Within ωB97X-D3(BJ), gaseous WBr⁻ (quintet, anion of: tungsten monobromide) (remark: a ground state's spin is unsure) is found to have a tungsten–bromine distance of 2.515 Å.